Simulation summary

With DFT-r2SCAN, we obtain for the (211) surface of Ta2Os3IrAl2 [Pn-3m] a surface energy σ of 2.81 J/m2.
Calculations on the AlFeMn2Ti2(111) surface [Cmcm] with DFT-r2SCAN yield a surface energy σ of 2.07 J/m2.
With r2SCAN+rVV10, we obtain for the (51-1) surface of BaSr3Ag4Bi4 [C2/m] a surface energy σ of 0.69 J/m2.
Calculations on the (111) surface of SrCO3 [Cmcm] with DFT-r2SCAN yield a surface energy σ of 0.32 J/m2.
With r2SCAN+U, we obtain for the TiNi2O4(110) surface [Fd-3m] a surface energy σ of 1.69 J/m2.
Calculations on the Nb3Mg5O12(10-11) surface [R3c] with DFT-PBEsol yield a surface energy σ of 1.35 J/m2.
With DFT-r2SCAN, we obtain for the BeB12N2(02-21) surface [R-3m] a surface energy σ of 3.50 J/m2.
Calculations on the (110) surface of Li5BO4 [Pbca] with DFT-r2SCAN yield a surface energy σ of 0.84 J/m2.